Computed values

Q: What does HSE06 give for Sn3SeTeS (C2) (remark: doubtful: the cell and its end members may not have kept one structure)?
A: The energy of mixing from Sn3SeTe2 and Sn3SeS2 in the Immm structure is 17.3 meV/atom.

Q: What does PBEsol give for tetragonal CaScSb (P4/nmm)?
A: The resistivity times mean free path, ρλ (in the basal plane) is 21.60 10⁻¹⁶ Ω m², the resistivity times mean free path, ρλ (along c) is 29.07 10⁻¹⁶ Ω m², the Poisson's ratio (Hill average) is 0.244, the longitudinal speed of sound in a polycrystal is 4.677 km/s, the transverse speed of sound in a polycrystal is 2.721 km/s and the elastic Debye temperature is 302.1 K.

Q: What does HSE06 give for trigonal GaSi5 (P-3m1)?
A: The density of states within about 0.2 eV of the Fermi level is 0.382 states/eV per atom.

Q: What does r2SCAN give for BaLiIn3 (I-4m2) (remark: without LO-TO splitting)?
A: The highest zone-center phonon frequency is 277 cm-1.

Task: estimate the SevenNet-0 (machine-learned potential) result for tetragonal CaGa2SiP4 (I-42m).
Answer: volume 22.3 Å³/atom

Task: estimate the MACE-MPA-0 (machine-learned potential) result for rhombohedral Sr2PtCu (R3m) (remark: without LO-TO splitting).
Answer: highest zone-center phonon frequency 175 cm-1

Q: What does PBEsol give for tetragonal Ru2Pt (I4/mmm)?
A: The phonon-limited resistivity at 300 K is 7.7 μΩ cm.

Q: What does GFN1-xTB (tight binding) give for B2PAs (I-42d) (+1.6% biaxial strain in the (100) plane)?
A: The calculated smallest direct gap is 1.590 eV.